BaPb intermetallic (#63); DFT-r2SCAN; formation energy -0.79 eV per atom; vs measured: formation enthalpy = -36 kcal/mol (298 K)
calcium protactinium magnesium phosphide Ca3Pa2MgP6 (#12); DFT-r2SCAN; formation energy -1.34 eV per atom
Mg4GaSn5 intermetallic (#123); DFT-r2SCAN; formation energy -0.01 eV per atom
Ba4CaSn3O12 (Im-3m); DFT-r2SCAN; formation energy -2.40 eV per atom
Y3IrPtIn3 intermetallic (#174); DFT-r2SCAN; formation energy -0.88 eV per atom
rubidium aluminum antimonide Rb3AlSb2 (#72); r2SCAN+rVV10; formation energy -0.55 eV per atom
radium protactinium oxide Ra3Pa2O7 (#139); DFT-r2SCAN; formation energy -3.29 eV per atom
Hf2As2TeS (#44); DFT-r2SCAN; formation energy -1.03 eV per atom
manganese tin telluride MnSn2Te3 (#62); r2SCAN+rVV10; formation energy -0.30 eV per atom
Mg2Rh2Zn intermetallic (#127); DFT-r2SCAN; formation energy -0.44 eV per atom
lanthanum titanium iridium germanide La2TiIr3Ge4 (#115); DFT-r2SCAN; formation energy -0.83 eV per atom
magnesium zirconium carbide MgZr3C (#63); DFT-r2SCAN; formation energy -0.39 eV per atom
Sr2Au4In2Al intermetallic (#139); DFT-r2SCAN; formation energy -0.57 eV per atom
Nd4Cu2O7 (C2/m); DFT-r2SCAN; formation energy -2.88 eV per atom
Sc2HfGa5 (I4mm); DFT-r2SCAN; formation energy -0.55 eV per atom
MgAu2Ga2 intermetallic (#194); DFT-r2SCAN; formation energy -0.36 eV per atom
orthorhombic Fe2Mo3O12; r2SCAN+U; formation energy -1.85 eV per atom; vs measured: Fe2Mo3O12 (P21/c): formation enthalpy = -1.791 eV/atom
La2Rh2Al intermetallic (#71); DFT-r2SCAN; formation energy -0.82 eV per atom
mercury bismuth arsenide HgBiAs (#156); r2SCAN+rVV10; formation energy 0.05 eV per atom
C4H4Li2O6 (#14); r2SCAN+rVV10; formation energy -1.18 eV per atom
silver manganese oxide AgMnO2 (#12); r2SCAN+U; formation energy -1.40 eV per atom
magnesium iridium chloride MgIrCl6 (#5); r2SCAN+rVV10; formation energy -1.26 eV per atom
MnCo4Ni4 intermetallic (#139); DFT-r2SCAN; formation energy -0.02 eV per atom
WNi2Cu intermetallic (#123); DFT-r2SCAN; formation energy 0.05 eV per atom